{"compound": "Hf_Si defect near the polar-face SiO2/4H-SiC interface", "system": "2.5 Å into the amorphous SiO2 from interface 2, the C face, (000-1), of 4H-SiC against SiO2, at a site bonded to 1 C + 3 O", "method": "TASK", "remark": "one site in one model; a metastable level in HSE06; includes a wider rearrangement of the stack; its rebonding leaves an atom further out short of a bond; the same calculation in HSE06 missed its lab check", "transition level above valence band of 4H-SiC (+1/0) [eV]": 1.31, "transition level above valence band of 4H-SiC (0/-1) [eV]": 0.64}